Simulation summary

gallium mononitride, nearest-neighbor P(N)–V(N) pair, charge +3, atom: P with 4 Ga at 2.17 to 2.25 Å, part of the defect
functional: DFT (r2SCAN)
net Bader charge on P in the ground state: -0.99 e

indium monophosphide, Inᵢ, charge +1, atom: P with 5 In at 2.57 to 2.70 Å, 2.7 Å from the defect
functional: DFT (r2SCAN)
net Bader charge on P in the ground state: -0.85 e
shift in the QTAIM atomic charge of P from its value in the defect-free crystal: -0.03 e